First-principles data

We ran RS-DDH on a neutral B vacancy (site 2 of 2) in Al3B2P5 in R3m (30-atom cell) (remark: doubtful: the moment doesn't fit the electron count, so bands are partly filled on this k-mesh) and found that its calculated widest gap near the Fermi level is 0.354 eV, its calculated gap between filled and empty levels is 0.000 eV, its net spin moment of the cell is 1.995 μB and its largest spin moment on one atom is 0.228 μB.

We ran HSE06 on a (100)-oriented tetragonal ordered Cd₀.₂Hg₀.₈Se₀.₄Te₀.₆ surface in I4̄m2, no. 119 (thickness t = 9.0 Å) (remark: doubtful: it includes the strain energy of another functional's geometry) and found that its surface energy is 0.14 J/m2.

We ran PET-OMat-S (machine-learned potential) on MoFe4 in I4/mmm and found that its volume is 12.3 Å³/atom.

We ran MACE-MPA-0 (machine-learned potential) on rhombohedral AgSnBi in R3̄m, no. 166 and found that its volume is 30.2 Å³/atom.

When orthorhombic MnFe₂Co₂ in Fmmm, no. 69 is calculated with PBEsol (remark: without LO-TO splitting), the top optical phonon is 310 cm-1.

We ran LDA on a neutral vacant tantalum site (VTa) in orthorhombic TaFeAs in Pnma, no. 62 (24-atom supercell) and found that its density of states within about 0.4 eV of the Fermi level is 0.747 states/eV per atom.

When a (100)-oriented tetragonal RbLiWO₄ surface in I4̄, no. 82 (thickness t = 8.6 Å) is calculated with HSE06, the surface energy is 0.28 J/m2.

We ran HSE06+D3(BJ) on a sheet of TiMoSe4 in C2/m (1 layer) (remark: doubtful: it includes the strain energy of another functional's geometry) and found that its energy of formation is -0.69 eV/atom.

We ran r2SCAN on a (110)-oriented tetragonal Pd₂AgGa surface in P4/mmm, no. 123 (thickness t = 8.2 Å) and found that its work function is 4.61 eV.

We ran r2SCAN on rhombohedral ordered Cd₀.₂₅Hg₀.₇₅Se₀.₅Te₀.₅ in R3m, no. 160 and found that its lattice constant a is 4.507 Å, its lattice constant c is 44.09 Å, its density is 7.241 g/cm³, its mean distance to the nearest neighbour is 2.736 Å and its shortest distance between two atoms is 2.672 Å.

We ran MACE-MPA-0 (machine-learned potential) on an arsenic atom occupying a carbon lattice site (AsC) in monoclinic Si₅C in P2/m, no. 10 (1 of 4 replaced) and found that its substitution energy is -1.07 eV.

We ran r2SCAN+SOC on the (110) surface of HfZrBi in I4mm (10.6 Å film) and found that its density of states within about 0.2 eV of the Fermi level is 1.081 states/eV per atom.

We ran PBEsol on tetragonal ScZr₄Co₅ in P4/mmm, no. 123 and found that its energy of formation is -0.32 eV/atom.

When monoclinic Ga₆N₅Sb in Pm, no. 6 is calculated with LDA, the density of states within about 0.4 eV of the Fermi level is 0.121 states/eV per atom.

We ran r2SCAN+D3(BJ) on an aluminum atom occupying a germanium lattice site (AlGe) in trigonal Hf₃GeCN in P3̄m1, no. 164 (1 of 6 replaced) and found that its density of states within about 0.4 eV of the Fermi level is 0.274 states/eV per atom.

When a (101̄0)-oriented trigonal Co₅Pd surface in P3̄m1, no. 164 (thickness t = 8.8 Å) is calculated with HISS (remark: doubtful: it includes the strain energy of another functional's geometry), the surface energy is 1.62 J/m2.

When a phosphorus atom occupying a tellurium lattice site (PTe) in monoclinic CsAlTe₂ in C2/c, no. 15 (1 of 24 replaced) is calculated with r2SCAN, the net spin moment of the cell is 1 μB and the largest spin moment on one atom is 0.416 μB.

When a hafnium atom occupying a lutetium lattice site (HfLu) in cubic BaLu₂O₄ in Fd3̄m, no. 227 (Hf doping level: 12.5%) is calculated with r2SCAN+rVV10, the calculated widest gap near the Fermi level is 3.287 eV and the calculated gap between filled and empty levels is 0.000 eV.

We ran r2SCAN on AuInTe2 in P21 (remark: doubtful: it includes the strain energy of another functional's geometry) and found that its energy of formation is -0.24 eV/atom.

When a vanadium atom occupying a tantalum lattice site (site 1 of 2) in trigonal ordered TaW₀.₅Mo₀.₅S₄ in P3m1, no. 156 (1 of 6 replaced) is calculated with r2SCAN (remark: doubtful: it includes the strain energy of another functional's geometry), the substitution energy is 0.12 eV.

When W substituting for Mo in Zr6MoAg in C2/m (1 in 4) is calculated with HSE06, the density of states within about 0.4 eV of the Fermi level is 0.841 states/eV per atom.

When a platinum atom occupying a palladium lattice site (PtPd) (site 3 of 4) in tetragonal TiPd₉Al₂ in P4/mmm, no. 123 (1 of 36 replaced) is calculated with r2SCAN, the substitution energy is -0.16 eV.

When Fe4Si3Ge5 in C2 is calculated with r2SCAN, the volume is 15.7 Å³/atom.

When a neutral vacant sulfur site (VS) (site 4 of 8) in monoclinic ordered Cd₀.₃₇₅Hg₀.₅Zn₀.₁₂₅S in Pm, no. 6 (vs. pure elements, 32 atoms/cell) is calculated with LDA (remark: doubtful: it includes the strain energy of another functional's geometry), the defect formation energy is 2.86 eV.

When trigonal BaCa₂Br₆ in P3̄1m, no. 162 is calculated with WC, the calculated band gap is 4.62 eV.

When trigonal LaNiO₆I in P312, no. 149 is calculated with CHGNet 0.3.0+D3(BJ) (machine-learned potential), the shear modulus (Hill average) is 33.93 GPa, the Young's modulus (Hill average) is 93.50 GPa, the elastic constant C11 is 187.9 GPa, the elastic constant C12 is 119.7 GPa, the elastic constant C13 is 101.2 GPa and the elastic constant C33 is 146.8 GPa.

When a hafnium atom occupying a titanium lattice site (HfTi) in monoclinic Ti₂Mo₃Si₃ in C2/c, no. 15 (1 of 8 replaced) is calculated with PET-OMat-S (machine-learned potential), the substitution energy is 0.30 eV.

We ran optB88-vdW on rhombohedral In₇Te₁₀ in R32, no. 155 (remark: doubtful: it includes the strain energy of another functional's geometry) and found that its energy of formation is -0.31 eV/atom.

We ran r2SCAN on the (100) surface of SrMgAg5 in I-4m2 (3.6 Å film) and found that its density of states within about 0.2 eV of the Fermi level is 0.377 states/eV per atom.

When a lead atom occupying a gallium lattice site (PbGa) (site 4 of 4) in monoclinic ordered Ga₀.₅Al₀.₅As₀.₂₅Sb₀.₇₅ in Pm, no. 6 (1 of 8 replaced) is calculated with r2SCAN+SOC (remark: doubtful: it includes the strain energy of another functional's geometry), the substitution energy is 1.40 eV.

We ran PBEsol on a thin film exposing the (010) face of ordered InP₀.₈Sb₀.₂ (around 11 Å thick, {110} surface in the parent cubic setting, substitutional As on the outermost P sites) and found that its mean distance to the nearest neighbour is 2.575 Å, its height between the outermost atoms is 9.310 Å and its distance from a replaced site to the nearest atom of the rest of the film is 2.604 Å.

When the (100) surface of Ag2SnTe3 in Cmc21 (6.7 Å film) is calculated with HISS, the calculated band gap is 1.75 eV. In experiments on bulk Ag2SnTe3 (phase not stated), the band gap is 0.08 eV (thermal gap, transport).